According to GGA-PBEsol, a ScGaO3(001) slab [C2/c, No. 15] (10.6 Å film) has a surface energy γ of 1.34 J/m^2.

At the HSE12s level, Zn replacing Ag in AgInGa2 [P4/mmm, No. 123] (1 in 8) shows a DOS within ~0.4 eV of E_F of 0.328 states/eV per atom.

According to SG4, a neutral N-site vacancy in Ca2IrCuN [P4/mmm, No. 123] (30-atom cell, from the pure elements) (remark: doubtful: it includes the strain energy of another functional's geometry) has a defect formation energy of 2.95 eV.

According to rev-vdW-DF2, the (110) surface of Ti3Ir2Pt [P4/mmm] (8.1 Å film) (remark: doubtful: it includes the strain energy of another functional's geometry) has a surface energy γ of 2.52 J/m^2.

According to HSE, a D019 WIr3(10-11) slab (16.1 Å film) has a DOS within ~0.2 eV of E_F of 0.536 states/eV per atom.

According to HISS, Mg3Rh3Ge [R-3m] has a DOS within ~0.4 eV of E_F of 0.138 states/eV per atom.

At the r2SCAN+D3(BJ) level, Cd substituting for Al in TaCu2Al [P4mm] (1 in 8) shows a substitution energy E_sub of 1.47 eV.

At the DFT-LDA level, a neutral Al-on-As antisite (site 4 of 4) in Ga3Al2PAs4 [P1, No. 1] (30-atom cell, from the pure elements) (remark: doubtful: it includes the strain energy of another functional's geometry) shows a defect formation energy of 2.42 eV.

According to HSE, an Y5Ir4In(110) slab [P4/mmm, No. 123] (4.7 Å film) has a calculated bandgap of 0.00 eV.

According to GGA-PBEsol, a Mg4ZnIn5(110) slab [P4/mmm, No. 123] (4.5 Å film) has a surface energy γ of 0.68 J/m^2.

According to mTASK, Sc3Ru2In3 [P-62m, No. 189] has a DOS within ~0.4 eV of E_F of 0.568 states/eV per atom.

At the GGA-PBEsol level, an Y2SnC(10-10) slab [P63/mmc, No. 194] (12.4 Å film) (remark: doubtful) shows a DOS within ~0.2 eV of E_F of 0.520 states/eV per atom.

According to GGA-PBEsol, MnFe3Co [Imm2] (remark: doubtful) has a softest optical mode frequency at q = 0 (negative if unstable) of 145.5 1/cm.

According to r²SCAN, B replacing C (site 2 of 4) in Ta2Nb4MoC7 [R-3m, No. 166] (4.76% B) has a DOS within ~0.4 eV of E_F of 0.375 states/eV per atom.

At the r2SCAN+rVV10 level, a neutral Mn self-interstitial in MgMnSn4 [Fmmm, No. 69] (24-atom cell, from the pure elements) shows a defect formation energy of 0.56 eV.

At the r²SCAN level, a neutral B-site vacancy (site 1 of 2) in Ba2YB2O6Cl [P21/m, No. 11] (48-atom cell, from the pure elements) shows a defect formation energy of 9.74 eV.

According to GGA-PBEsol, a (010)-oriented slab of copper indium disulfide (CuInS2) (about 8 Å thick (on the ordered crystal's own axes), with Se for the outermost S) has a mean nearest-neighbour (NN) spacing of 2.316 Å, a thickness between the outermost atoms of 6.624 Å and a distance from a substituted site to the nearest host atom in the film of 2.323 Å.

At the BEEF-vdW level, a neutral In-site vacancy in Ba2InTe4 [P21/m, No. 11] (28-atom cell, from the pure elements) (remark: doubtful: it includes the strain energy of another functional's geometry) shows a defect formation energy of 2.49 eV.

According to r2SCAN+D3(BJ), a neutral N-site vacancy (site 3 of 7) in Ga6AlN7 [Cm, No. 8] (28-atom cell) (remark: doubtful) has a calculated widest gap in the density of states around E_F of 2.054 eV.

At the r²SCAN level, a neutral S-on-Te antisite (site 3 of 3) in Pb6STe5 [P-1] (24-atom cell) shows a mean radial shift ⟨Δr⟩ of the defect's first neighbours (negative if inward) of -0.123 Å and a maximum host-atom displacement of 0.372 Å.

According to GGA-PBEsol, Ta substituting for V in ZrV2B2 [I4/mmm] (1 in 10) has a substitution energy E_sub of 0.70 eV.

According to HSE, Zr5Si2As [Fmmm, No. 69] has a DOS within ~0.4 eV of E_F of 0.636 states/eV per atom.

At the DFT-LDA level, a Ca3WN3(0001) slab [P63/m, No. 176] (5.0 Å film) (remark: doubtful: it includes the strain energy of another functional's geometry) shows a surface energy γ of 0.94 J/m^2.

According to HSE, MgCd2Se3 [Imm2, No. 44] has an a-axis length of 4.305 Å, a b lattice parameter of 12.89 Å, a lattice constant c of 6.067 Å, a mass density of 4.794 g/cc, a mean nearest-neighbour (NN) spacing of 2.602 Å and a shortest interatomic distance of 2.572 Å.

At the r²SCAN level, a neutral Se-site vacancy (site 3 of 3) in La6PtSe5 [C2/m, No. 12] (36-atom cell) shows a DOS within ~0.4 eV of E_F of 0.678 states/eV per atom.

At the evGW0@r2SCAN level, Al4Te5S [Cm] shows a calculated bandgap of 2.77 eV.

At the MACE-MPA-0 (machine-learned potential) level, CoCuAl5 [R3m] (remark: without LO-TO splitting) shows a highest Γ-point phonon frequency of 292 1/cm.

At the optB88-vdW level, a neutral Ca-site vacancy (17-fold site) in Ca3Mg3In8 [C2/m, No. 12] (28-atom cell) shows a DOS within ~0.4 eV of E_F of 0.366 states/eV per atom.

According to r²SCAN, a CaMg4La5(110) slab [P4/mmm, No. 123] (8.3 Å film) (remark: doubtful) has a DOS within ~0.2 eV of E_F of 1.136 states/eV per atom.

According to vdW-DF2, Ba2MgF6 [P-3m1, No. 164] (remark: doubtful: it includes the strain energy of another functional's geometry) has a formation enthalpy of -4.11 eV atom⁻¹.

At the SevenNet-0 (machine-learned potential) level, Zr4CN2O [Cmmm, No. 65] shows an isotropic shear modulus μ (Hill approximation) of 86.42 GPa, an E_VRH of 228.8 GPa, a highest zone-center phonon frequency of the computed cell of 534.1 1/cm, a ΔH_mix relative to Zr4C3O (Cmmm) and Zr4N3O (Cmmm) of -35.08 meV atom⁻¹, a Poisson's ratio (Voigt–Reuss–Hill average) of 0.324 and an isotropic aggregate V_P of 6.891 km s⁻¹.

At the vdW-DF3-opt1 level, Zr substituting for Ti in TiCu2 [P6/mmm] (1 in 9) shows a DOS within ~0.4 eV of E_F of 0.688 states/eV per atom.